Q: What does r²SCAN+rVV10 shifted to the HSE06 gap give for C₆H₁₆I₄N₂Pb in No. 14?
A: The static index of refraction (electronic only) is 1.97, the high-frequency dielectric constant ε∞ is 3.89, the index of refraction n for 589 nm light is 2.09, the Δn(λ → ∞) is 0.071, the birefringence at a wavelength of 589 nm is 0.122 and the Abbe's number is 9.0.